When the B_Ga–N_i center in hexagonal gallium mononitride (charge +1, spin 1, about Cs symmetry, nucleus: Ga with 4 N at 1.93 to 1.96 Å, 4.27 Å from the atom with the most spin, mean of 2 alike) is calculated with PBEsol on HSE06 geometries, the nuclear quadrupole coupling constant (NQCC) of gallium-69 is 6.82 MHz and the Voronoi spin population of the atom is 0.010 electrons.